Crystal & Symmetry & Case & Functional & Nearest-neighbor Br-Al distance (charge state +2) [Å] & Distance of the Br atom from the lattice site, charge +2 [Å] & Nearest-neighbor Br-Al distance (charge state +1) [Å] & Distance of the Br atom from the lattice site, charge +1 [Å] \\
\hline
ordered Sc$_{0.125}$Al$_{0.875}$N & Cm & bromine-on-nitrogen substitution (Br$_\text{N}$), ordered alloy, Wyckoff position 2a, coordinated by 4 Al at an average distance of 1.94 Å & r2SCAN & 2.39 & 0.10 & 2.40 & 0.09 \\